According to hybrid DFT (HSE06), BaSrMnS3 in Pnma has a theoretical E_g of 2.94 eV.